According to PBEsol on r2SCAN geometries, the recoil ejection of Mo from the surface of surface obtained by adding 1.2 N atoms per nm² to bare Mo(110) (Mo given momentum along the outward surface normal, 10 Mo-Mo and 1 Mo-N bonds to the rest of the surface, Δz = 1.10 Å below the highest atom, 0.84 nm² cell, 0 K) (remark: the same calculation in r2SCAN missed its lab check on differences between elements' cohesive energies) has a frozen-atom removal energy (to take neutral Mo far away with every atom frozen) of 8.77 eV.
According to HSE06 on r2SCAN geometries, the recoil ejection of F from the surface of H-capped Si<sub>0.5</sub>Ge<sub>0.5</sub>(100)-(2×1) surface (one H per dimer atom) in which 6.5 H per nm² have been exchanged for F (F recoil perpendicular to and away from the surface, outermost site, 1 F–Si surface bond, cell area 1.22 nm², 0 K) (remark: not checked against measurements) has a frozen-atom removal energy (to take neutral F far away with every atom frozen) of 6.54 eV.
At the PBEsol on r2SCAN geometries level, the recoil ejection of N from the surface of bare GaN(10-10) (kick along the outward normal to the N atom, which has 3 N-Ga bonds to the surface and is outermost, 0.99 nm² cell at 0 K) (remark: not checked against measurements) shows a frozen-atom removal energy (to take neutral N far away with every atom frozen) of 7.40 eV.
At the PBEsol on r2SCAN geometries level, the recoil ejection of Al from the surface of clean AlN(10-10) surface (θ = 25° from the outward normal, φ random over open azimuths, Al with 3 Al-N surface bonds sitting 0.21 Å beneath the highest atom, 0.93 nm² cell, T = 0 K) (remark: not checked against measurements) shows a frozen-atom removal energy (to take neutral Al far away with every atom frozen) of 11.94 eV.
At the HSE06 on r2SCAN geometries level, the recoil ejection of Br from the surface of hydroxylated monoclinic HfO2(001), with 7.6 bridging OH per nm², then modified (OH replaced by Br: 3.8 per nm²) (primary knock-on atom Br, 0.87 Å deeper than the outermost atom, 2 Br–Hf bonds to the slab, directed along the normal toward vacuum, 1.06 nm² cell, 0 K) (remark: not checked against measurements) shows a frozen-atom removal energy (to take neutral Br far away with every atom frozen) of 5.28 eV.
According to r2SCAN+rVV10 on r2SCAN geometries, the recoil ejection of O from the surface of TiN(100) with O on N sites, 1.4 per nm², starting from the bare surface (primary knock-on atom O, 0.14 Å deeper than the outermost atom, 5 O–Ti bonds to the slab, directed along the normal toward vacuum, 0.71 nm² cell, 0 K) (remark: not checked against measurements) has a frozen-atom removal energy (to take neutral O far away with every atom frozen) of 8.10 eV.
According to RPBE on r2SCAN geometries, the recoil ejection of Si(NH2) from the surface of rearranged form of α-cristobalite SiO2(101) with NH2 (kick along the outward normal to the group Si(NH2) as a whole, which has 3 Si-O bonds to the surface and whose Si lies 2.35 Å below the highest atom, 1.63 nm² cell at 0 K) (remark: not checked against measurements) has a frozen-atom removal energy (to take neutral Si(NH2) far away with every atom frozen) of 14.22 eV.
According to HSE06 on r2SCAN geometries, the recoil ejection of SiHF2 from the surface of H-covered Si(110) (one H on each first-layer Si) after incorporating 1.6 HF units per nm² of surface (SiHF<sub>2</sub> group with 1 Si–Si back-bond and its Si at 0.91 Å below the outermost atom, launched as a whole along the outward normal, 1.25 nm² surface cell, T = 0 K) (remark: the same calculation in r2SCAN missed its lab check on differences between elements' cohesive energies) has a frozen-atom removal energy (to take neutral SiHF2 far away with every atom frozen) of 2.96 eV.
According to RPBE on r2SCAN geometries, the recoil ejection of F from the surface of fluorinated bixbyite In2O3(111), with 3.4 bridging F per nm² (kick along the outward normal to the F atom, which has 2 F-In bonds to the surface and is outermost, 1.78 nm² cell at 0 K) (remark: not checked against measurements) has a frozen-atom removal energy (to take neutral F far away with every atom frozen) of 4.61 eV.
According to r2SCAN, the recoil ejection of In from the surface of clean In<sub>0.5</sub>Ga<sub>0.5</sub>As(110) surface (θ = 50° from the outward normal, φ random over open azimuths, In with 3 In-As surface bonds sitting 0.71 Å beneath the highest atom, 1.46 nm² cell, T = 0 K) (remark: not checked against measurements) has a frozen-atom removal energy (to take neutral In far away with every atom frozen) of 5.33 eV.
At the r2SCAN level, the recoil ejection of F from the surface of fluorinated monoclinic ZrO<sub>2</sub>(-111) surface with 18.0 F atoms per nm² (F recoil perpendicular to and away from the surface, outermost site, 1 F–Zr surface bond, cell area 1.33 nm², 0 K) (remark: not checked against measurements) shows a frozen-atom removal energy (to take neutral F far away with every atom frozen) of 6.61 eV.
According to r2SCAN, the recoil ejection of Cl from the surface of surface obtained by adding 7.3 Cl atoms per nm² to bare Al(111) (Cl recoil perpendicular to and away from the surface, outermost site, 1 Cl–Al surface bond, cell area 0.83 nm², 0 K) (remark: this method missed its lab check on differences between elements' cohesive energies) has a frozen-atom removal energy (to take neutral Cl far away with every atom frozen) of 5.05 eV.
According to RPBE on r2SCAN geometries, the recoil ejection of O from the surface of W(110), with half a layer of O in threefold hollows (2×1) (kick 50° from the outward normal at a random open azimuth to the O atom, which has 3 O-W bonds to the surface and is outermost, 1.13 nm² cell at 0 K) (remark: the same calculation in r2SCAN missed its lab check on differences between elements' cohesive energies) has a frozen-atom removal energy (to take neutral O far away with every atom frozen) of 6.83 eV.
According to r2SCAN+rVV10 on r2SCAN geometries, the recoil ejection of MgF4 from the surface of initially bare MgO(100), with O replaced by 2 F at 5.7 per nm² (whole MgF<sub>4</sub> group kicked away from the surface along its normal, ligands shared with neighbours included, 1 Mg-O and 8 F-Mg surface bonds, Mg 0.16 Å below the topmost atom, 1.41 nm² slab cell at 0 K) (remark: not checked against measurements) has a frozen-atom removal energy (to take neutral MgF4 far away with every atom frozen) of 17.95 eV.
At the PBEsol on r2SCAN geometries level, the recoil ejection of GeBr from the surface of pristine Ge(100) in the p(2×2) buckled-dimer reconstruction after an uptake of 6.3 Br atoms nm⁻² (entire GeBr fragment knocked perpendicularly away from the surface, initially held by 3 Ge–Ge bonds with its Ge atom 2.18 Å lower than the highest atom, lateral cell area 1.28 nm², 0 K) (remark: the same calculation in r2SCAN missed its lab check on differences between elements' cohesive energies) shows a frozen-atom removal energy (to take neutral GeBr far away with every atom frozen) of 4.67 eV.